DFT results

monoclinic gallium oxide, complex of a carbon-for-oxygen substitution and hydrogen at an interstitial site, charge +1, on the O site with 3 Ga at 1.84 to 1.94 Å, atom: O with 1 H at 1.05 Å, 3 Ga at 1.91 to 2.13 Å and 1 O at 2.48 Å, 1.0 Å from the defect / r2SCAN ΔSCF (remark: such values missed their lab check) / O 1s core-level shift relative to the same site in the perfect crystal 1.82 eV / O 1s BE shift referenced to the mean over O sites in the pristine host 1.94 eV / initial-state contribution to the O 1s core-level shift relative to the same site in the perfect crystal 1.68 eV / final-state term of the O 1s CLS (referenced to the equivalent site in the defect-free bulk) 0.14 eV
bulk Si (Fd-3m) containing Ga_Si defects at a site fraction of 0.781% (3.9×10²⁰ cm⁻³), periodic array of neutral dopants, at the undoped r2SCAN lattice, no spin-orbit coupling / TASK on r2SCAN geometries (remark: not checked against measurements) / ratio of doped to pristine band group velocity at the Fermi level, with supercell folding corrected for 0.97 / fraction of spectral weight remaining in the unfolded band at the Fermi surface (FS) 91 % / contribution of gallium orbitals to the band on the Fermi surface (FS) 4.4 % / fraction of the band on the replaced host atom prior to doping, at the Fermi surface 0.8 %
bare α-Al2O3(0001), surface Al atom (bonded to H and 3 O; 0.7 Å above the adsorbate-free surface's top heavy atom) beside reacted SiH2I2 (split into SiH (on O), H (on Al) and 2 × I (on Al)), coverage 0.73 per nm² / r2SCAN on r2SCAN+rVV10 geometries (remark: other products may be lower) / ground-state Bader charge of Al 2.41 e / atoms-in-molecules (AIM) charge on Al with the core vacancy present and its charge counted 2.74 e
an isolated pair of neutral Li and Ni atoms, lowest electronic state found, relative to the separate atoms / scalar-relativistic PBE0 (remark: not checked against measurements) / E_int at R = 0.7 Å 58.93 eV / E_int at R = 0.8 Å 33.82 eV / E_int at R = 0.9 Å 19.68 eV / E_int at R = 1 Å 11.76 eV / E_int at R = 1.1 Å 7.294 eV / E_int at R = 1.2 Å 4.715 eV
am-InGaZnO4, O atom (bonded to 3 In and 1 Ga; 2.97 Å from the defect) at an O vacancy (charge 0; the missing O was bonded to 3 In and 1 Zn; nearest metals In at 1.3 Å, In at 2.1 Å, Zn at 2.2 Å, In at 2.9 Å and Ga at 3.0 Å) / r²SCAN (remark: not checked against measurements; a learned potential made the glass; with the core hole its sign may differ) / O 1s binding energy shift without final-state effects, relative to the O average in the defect-free film 0.29 eV / ΔE_B(O 1s, initial state) with respect to the same site in the defect-free cell 0.18 eV
Zr (single atom) / free-standing pristine 1L 1T-PtSe2 / HSE06+rVV10 on r2SCAN+rVV10 geometries (remark: not checked against measurements; a trap on the path costs more to leave; this method shows no barrier at that structure) / cross-layer diffusion barrier starting at the landing site -0.03 eV
gaseous AsMe2(NCO), name: (isocyanato)dimethylarsine / ωB97X-D3(BJ) / As(center)–C(ligand) distance 1.949 Å / As–N interatomic distance 1.868 Å / C–As–C valence angle 97 ° / C–As–N interatomic angle 96 °
diamond (111) (H-terminated apart from the reacting site), reaction C2H4(g) → C2H4* (addition to dangling bonds; one C atom bonds to each site) at two neighbouring top atoms (bare C and bare C), 0.88 nm² cell / HSE06-D3(BJ)//r2SCAN+rVV10 (remark: not checked against measurements; a structure isn't fully relaxed; its electronic state is in doubt) / energy of reaction, from isolated reactants to product -4.27 eV
the gas-phase dissociative ionization e⁻ + H2CN → CH2⁺ + N + 2 e⁻, parent molecule: methaniminyl radical / ωB97M-V//ωB97X-D3(BJ) (remark: not checked against measurements) / thermodynamic threshold energy at 0 K 16.78 eV
gaseous Ru(C4H6)(CO), name: (butadiene)(carbonyl)ruthenium / ωB97M-V//ωB97X-D3(BJ) / Ru 4d weight in the excess-electron MO of the relaxed anion 55 % / C 2p weight in the excess-electron MO of the relaxed anion 33 % / O 2p weight in the excess-electron MO of the relaxed anion 4 % / weight of the relaxed anion's excess-electron orbital outside the span of the occupied free-atom shells 5 % / excess-electron orbital RMS radius (optimised anion) 1.9 Å
net deposition reaction MoCl4 (g) + 4 SiH4 (g) -> MoSi2 (s) + 2 SiCl2 (g) + 8 H2 (g) / rev-vdW-DF2 (remark: this method missed its lab check, putting depositions too far uphill) / reaction energy (electronic) -1.74 eV / reaction free energy ΔG(T = 200 °C, p_i = 1 bar for each gas) -4.66 eV / reaction free energy ΔG(T = 300 °C, p_i = 1 bar for each gas) -5.20 eV / reaction free energy ΔG(T = 400 °C, p_i = 1 bar for each gas) -5.76 eV
bare W(110) surface, reaction HfCp2Cl2 → Hf(C5H5)2Cl* + Cl* (HfCp2Cl2 = dichlorobis(cyclopentadienyl)hafnium) at a full inhibitor layer of acetylacetone (enol) (bound by Hacac → C5H7O2* + ½ H2; 2.7 per nm²), 1.48 nm² cell, gas at 10 Pa / transition-state theory on optB88-vdW//r2SCAN+rVV10 (remark: not checked against measurements; a product has no bond to the surface, and might desorb; other bonds change too; the inhibitors move aside, over an unknown barrier; with estimated vibrations) / log10 of the rate constant of the reverse reaction in s⁻¹ at 250 °C 12.9
4H-silicon carbide, complex of an arsenic-for-silicon substitution and a carbon-site vacancy, 4H polytype, charge 0, spin 1/2, on the hexagonal site of Si and the quasi-cubic site of C, about Cs symmetry, nucleus: Si with 4 C at 1.88 to 1.89 Å, 3.05 Å from the atom with the most spin / PBEsol on HSE06 geometries / Voronoi spin population of the atom 0.018 electrons
scandium trialuminide (space group Pm-3m, cubic), neutral aluminum-site vacancy / optB86b-vdW on r2SCAN geometries (remark: not checked against measurements) / formation energy relative to bulk Al 1.45 eV
non-crystalline In–Ga–Zn oxide with [In]:[Ga]:[Zn] = 1:3:6, O atom (bonded to 1 Ga and 3 Zn; 3.02 Å from the defect) at an O vacancy (charge +2; the missing O was bonded to 2 Ga and 2 Zn; nearest metals Zn at 2.4 Å, Ga at 2.4 Å, Zn at 2.5 Å, Ga at 3.0 Å and Zn at 3.1 Å) / r²SCAN (remark: such values missed their lab check; a learned potential made the glass) / ¹⁷O quadrupole coupling C_Q (eQV_zz/h) -3.00 MHz / quadrupolar asymmetry 0.86
regular Si-N bond near the interface of nitrided SiO2 on 4H-SiC(11-20), 0.8 Å into the 4H-SiC from interface 1, total charge 0, reaction: among the atoms of Si-N + H2O, a step that breaks Si-O and O-H and forms Si-O, Si-O and N-H / HSE06 (remark: one path at one site in one model; not checked against measurements) / initial-state energy on the reaction path, measured from the bare neutral site and isolated H2O 0.28 eV / final-state energy relative to the isolated neutral site and gas-phase H2O 0.81 eV
Si DB backed by three N atoms near the interface of Si3N4 with the polar faces of GaN, 1.0 Å into the amorphous Si3N4 from interface 2, the N face, (000-1), of GaN against Si3N4 / r²SCAN (remark: one site in one model; the same calculation in HSE06 missed its lab check) / effective Hubbard correlation energy U of the defect at charge 0 0.35 eV
Ni-terminated δ-Ni2Si(100) with Pt substituted for one Si atom 3.5 Å below the surface, axes b < a < c / BEEF-vdW on rescaled rev-vdW-DF2 geometries (remark: the same calculation in rev-vdW-DF2 missed its lab check on pure metals; the clean slab may be magnetic) / reaction energy ΔE for host + Pt(s) → Pt-substituted host + Si(s) 2.07 eV
excess fluorine atom in a-MoN, mean over cells, without zero-point energy / PBEsol on rescaled r2SCAN geometries (remark: not checked against measurements; a most stable site has a host atom moved to another place, and a lower one may have been missed; for H in metallic glasses such barriers are mostly above the measured ones; a learned potential made the glass) / diffusion energy barrier 2.68 eV
β-silicon nitride (space group P63/m, hexagonal), complex of a silicon-on-nitrogen antisite defect and a nitrogen-site vacancy, on the N site with 3 Si neighbours at a mean 1.73 Å and the N site with 3 Si neighbours at a mean 1.74 Å, net spin 0 μB at charge +2 and 1 μB at charge +1, in a metastable form at charge +2 / r²SCAN (remark: such barriers missed their lab check, and real ones can be far lower) / classical hole trapping barrier from configuration-coordinate potential energy curves, defect charge +1 before capture 0.00 eV / Marcus hole-capture barrier, q = +1 0.01 eV
gas-phase reaction SnH2Me2 → SnHMe2 + H / a collision-limit estimate on ωB97M-V//PBE0-D3(BJ) (remark: not checked against measurements) / maximum possible log10 k∞ at 200 °C, k∞ in s⁻¹ -18.2 / maximum possible log10 k∞ at 300 °C, k∞ in s⁻¹ -12.1 / maximum possible log10 k∞ at 400 °C, k∞ in s⁻¹ -7.8
aqueous cleavage of the Sn-O bond of Sn(OH)3-OIn(OH)2(H2O) (a cluster model of an oxide of In, Ga, Zn or Sn, such as IGZO or ITO) by acid hydrolysis with H3O⁺, 3 further explicit waters, etchant at 1 mol/L / ωB97M-V/SMD//B3LYP-D4 (remark: this method missed its lab check; includes the metal's uptake of water; the metal may hold too few waters; forms with a further bridge, which can be much lower, were left out) / relative Gibbs energy of the pre-reactive complex (25 °C, separated reactants as zero) -110.9 kJ mol⁻¹ / relative free energy of the product complex (PC) at 25 °C, with the sum of the isolated reactants set to zero -72.9 kJ mol⁻¹
aqueous cleavage of the Si-O bond of Si(OH)2-O in the ring Si(OH)2O(SiH2O) (a cluster model of strained SiO2) by water, 3 further explicit waters, in pure water, associative path / PBE0-D3(BJ)/SMD//B3LYP-D4 (remark: this method missed its lab check) / Gibbs free energy barrier at 25 °C (largest rise from the reactants or any preceding minimum) 26.9 kJ mol⁻¹ / log10 of the reaction rate per bond in 1/s from the Eyring equation for pure water at 25 °C 8.1
carbon-depositing step CNH2* → NH2* + C* on mixed aluminum/iridium-terminated IrAl(110) / harmonic transition-state theory on optB88-vdW//rev-vdW-DF2 (remark: the same calculation in rev-vdW-DF2 missed its lab check on barriers; the surface itself rearranges) / decadic logarithm of the forward rate coefficient in s⁻¹ at 200 °C -2.2 / decadic logarithm of the forward rate coefficient in s⁻¹ at 300 °C 0.5 / decadic logarithm of the forward rate coefficient in s⁻¹ at 400 °C 2.4 / common logarithm of the rate constant of the back reaction in s⁻¹ per site, at 300 °C and unit coverages 8.0
bare Pt(111) surface, reaction Hf(MeCp)2Me2 → Hf(MeCp)2Me* + Me* (Hf(MeCp)2Me2 = dimethylbis(methylcyclopentadienyl)hafnium), 1.07 nm² cell, gas at 10 Pa / transition-state theory on optB88-vdW//r2SCAN+rVV10 (remark: r2SCAN+rVV10 missed its lab check on sticking probabilities; a lower, reacted state exists; its electronic state is in doubt; with estimated vibrations) / lg(r_net / s⁻¹) per site, competing pathways excluded, T = 150 °C 4.1 / lg(r_net / s⁻¹) per site, competing pathways excluded, T = 250 °C 4.1 / lg(r_net / s⁻¹) per site, competing pathways excluded, T = 350 °C 4.0 / lg(r_net / s⁻¹) per site, competing pathways excluded, T = 450 °C 2.9
coherent epitaxial Co film on Ni(111) / PBEsol (remark: the same calculation in r2SCAN+rVV10 missed its lab check on wetting) / formation energy per atom of monolayer 1 relative to the unstrained bulk metal (negative = wetting) 0.11 eV / per-atom energy of added monolayer 2 with the unstrained bulk metal as zero -0.07 eV / first-monolayer wetting energy per unit area relative to the bulk metal (negative = wetting) 0.33 J/m2 / adsorption energy per atom of the first monolayer, free-atom reference (positive = exothermic) 5.71 eV / burial energy per atom of the first monolayer, below the substrate's top layer -0.15 eV
Y in place of Hf at the 180° domain wall on (100) in polar orthorhombic (Pca21) Hf0.5Zr0.5O2, with the tetragonal pattern reversed and the polar layers in register, cations ordered in planes that alternate along c, charge -1, defect at (0, 0, 0) of the non-polar parent's cell, one defect per 51 Å² of wall, wall moving with oxygen crossing the cation plane / PBEsol on r2SCAN+rVV10 geometries (remark: not checked against measurements) / domain-wall motion barrier without the defect, for the same wall area 0.116 eV
gas-phase reaction Si(nPr)Cl3 + H2O → Si(nPr)Cl2(OH) + HCl / ωB97M(2)//PBE0-D3(BJ) (remark: not checked against measurements; the barrier from the reactants' complex may be much higher) / single-step enthalpy barrier at 298 K from separated reactants 79.2 kJ mol⁻¹
gaseous AlMeBr2, name: dibromo(methyl)aluminium / ωB97X-D3(BJ) / Al–C interatomic distance 1.929 Å / Al(center)–Br(ligand) distance 2.241 Å / Br–Al–Br valence angle 116 ° / Br–Al–C interatomic angle 122 °
Mg atom inserted into amorphous MgAl2O4, charge +2, mean over cells / r²SCAN (remark: a learned potential made the glass) / Bader charge of Mg in the initial-state minimum before the hop 1.75 e / net magnetic moment (spin) before the hop 0 Bohr magnetons / d_min(Mg–X), X = any atom, migration initial state 1.96 Å / network deformation energy of the glass in the initial configuration of the diffusion hop 3.54 eV
H-covered GaN(0001)-(2×2) surface with N adatoms, neutral Sn atom on Ga's site, 1.05 nm² cell / HSE06-D3(BJ)//r2SCAN+rVV10 (remark: r2SCAN+rVV10 missed its lab check; the polar slab has an unscreened field) / segregation energy from the fifth atomic layer to the top atomic layer (a covered site) (negative if favourable) -0.54 eV / segregation energy from the fifth atomic layer to the top atomic layer (a site that bears an adatom) (negative if favourable) -1.85 eV
aqueous conversion of [VO(O2)(H2O)4]⁺ (distorted pentagonal bipyramidal, singlet, ligand bound by 2 O) to [VO(O2)(H2O)3]⁺ (pentagonal pyramidal, singlet, ligand bound by 2 O), balanced by liquid water; ligand, in any protonation state: peroxide / ωB97M-V/SMD//B3LYP-D4 with no outer waters (remark: not checked against measurements) / standard Gibbs energy change at 25 °C 20.4 kJ mol⁻¹